First-principles data

With r2SCAN, we obtain for Hf diffusion by exchange with a vacancy in cubic RuSi (ruthenium monosilicide) in Pm3̄m (substitutional on the Si site, paired with V_Si) a Bader atomic charge of hafnium in the transition-state configuration of 1.64 e, a μ(Hf) at the transition state of 0 Bohr magnetons, a relaxation volume ΔV_rel at the transition state of 7.9 Å^3, a shortest Hf-Ru interatomic distance at the saddle point of 2.41 Å and a shortest Hf-Si interatomic distance at the saddle point of 3.13 Å. Calculations on an O atom (neighbours In at 2.07 Å (which has 5 O), In at 2.18 Å (6 O), In at 2.23 Å (5 O), In at 2.47 Å (6 O)) in amorphous In-Ga-Zn oxide (In:Ga:Zn = 5:1:3) (defect-free, quenched sample 6, 1 eV broadening, energy scale calibrated to ZnO's measured peak) with r2SCAN with a full core hole (remark: such values missed their lab check; a learned potential made the glass) yield an oxygen K-edge photoabsorption onset (defined by σ reaching 0.25 Mb) of 531.00 eV, a center of gravity of the O K-edge absorption from 528 to 548 eV of 538.27 eV, an oxygen K-edge absorption peak energy (1st of 4 peaks) of 532.5 eV, a position of the 2nd of 4 oxygen K-edge absorption peaks of 536.7 eV, an O K-edge XAS peak energy E_peak (3rd of 4) of 539.6 eV and a position of the 4th of 4 absorption peaks at the O K edge of 546.9 eV. With r2SCAN+rVV10, we obtain for the removal of one surface atom as Ru(g) on S-covered Ru(101̄0) at a coverage of 13.1 S atoms/nm², starting from the clean surface (A = 0.92 nm² per surface cell) (remark: not checked against measurements; a rebuilt layer, which a real surface needn't reach; an upper bound; r2SCAN+rVV10's magnetism here may be an artefact) a removal energy at the easiest site found, with any ligands taken from the surface of 7.82 eV. With r2SCAN ΔSCF on r2SCAN+rVV10 geometries, we obtain for a Cl atom (bonded to Al, and to Al of the surface; Cl-Al 2.56 Å, Cl-surface Al 2.21 Å) of intact adsorbed AlCl3 on AlN(0001) with 3/4 ML of F (1 ML = one per top-layer Al atom) (1.00 nm⁻² coverage) (remark: its lab check passed, but had no case like this; the slab has an unscreened polarization field; partly dissociated, with a bond stretched by over 18%; the slab's own field lowers the top's lines by roughly 0.55 eV against the substrate's; at best metastable, as a reacted form is lower; a bond of the surface opens) an EB(Cl 2p3/2) (adsorbate-free surface E_vac = 0, calibrated to one experimental line) of 205.30 eV. Calculations on the SiH₂Cl₂/InAs(110) adsorption system with a bare substrate (not dissociated, surface concentration 0.64E14 cm-2) with rev-vdW-DF2//r2SCAN+rVV10 (remark: the same calculation in r2SCAN+rVV10 missed its lab check; at best metastable, as a reacted form is lower in r2SCAN+rVV10) yield an adsorption energy E_ads (negative = exothermic) of -0.43 eV. With r2SCAN on HSE06 geometries, we obtain for Y on Al's site next to Zn on Al's site in α-Al2O3 in R-3c (charge +2, spin 3/2, about C1 symmetry, nucleus: Zn with 4 O at 1.88 to 2.05 Å, part of the defect, 2.49 Å from the atom with the most spin) (remark: the ground state is unsure) a ⁶⁷Zn electric quadrupole coupling e²qQ/h of 32.5 MHz and a N↑ − N↓ in the atom's Voronoi cell of 0.048 electrons. Calculations on a Zn atom (bonded to 4 O at 1.94 to 2.01 Å) in amorphous In-Ga-Zn-O (In:Ga:Zn = 1:2:1) (non-defective cell, melt-quench realization 5) with r2SCAN with semicore states (remark: such values missed their lab check; a learned potential made the glass; the sign means little, as η is near 1) yield a C_Q (e²qQ/h) of ⁶⁷Zn of -17.6 MHz. With rev-vdW-DF2, we obtain for the reaction Si3H8* → SiH3SiHSiH3* + H* on Si-terminated tetragonal WSi2(112) precovered with 12.9 O per nm² (1.24 nm² cell) (remark: the surface itself rearranges; may include a further rebuilding of the surface) a breaking Si-H bond distance at the TS of 2.19 Å, a TS imaginary mode frequency with a frozen slab (absolute value) of 1074 cm⁻¹, a total net Bader charge of the adsorbed species in the TS geometry of -0.45 e and a zero-point energy correction to the forward activation energy of -0.04 eV.